Simulation summary

RPBE predicts that Al replacing Mo at the (103)[010] STGB in C11b MoSi2 (1 solute atom per 0.99 nm²) (remark: not checked against measurements) has a Rice-Wang change in the work of separation per solute atom (negative if embrittling) (solute at its most stable site on either fracture surface) of -2.39 eV. r2SCAN+rVV10 with HSE06 band edges predicts that Co on Mg's site in Mg3CdTe4 in P-43m (an ordered alloy) (remark: such peaks were too low in GaN; this method missed its lab check on levels) has an emission peak if radiative (hole capture at charge -1) of 1.96 eV.